DFT results

compound, symmetry, functional, remark, B0 [GPa]
Al6AsN5, R3, SevenNet-l3i5 (machine-learned potential), -, 159
Cd3Se2Te3Zn2, Imm2, PET-OMat-S (machine-learned potential), -, 41
Ag2Cl6KP, R3, PET-MAD-S 1.6 (machine-learned potential), -, 9
intermetallic Co6AgRu2Al6, Fmmm, PET-OMat-S (machine-learned potential), -, 162
intermetallic V8Ru3Pd, P4/mmm, DFT (r2SCAN), doubtful, 223
titanium niobium oxide (TiNbO4), C2/m, SevenNet-0 (machine-learned potential), -, 140
intermetallic Pd2Bi, Cmc21, MACE-MPA-0 (machine-learned potential), -, 97
BaSrMn4O6, C2/m, PET-OMat-S (machine-learned potential), doubtful: it relaxed to a cell whose proportions differ from the given one's by over 8%, 47
barium zirconium oxide (Ba4Zr3O10), I4/mmm, rigid-ion Morse (force field), -, 142
thallium nickel scandium fluoride (TlNiScF6), P312, DFT-PBEsol, -, 39
intermetallic Sc4ZrFe5, P4/mmm, DFT-PBEsol, -, 126
YSc4InN6, P3m1, MACE-MPA-0 (machine-learned potential), -, 180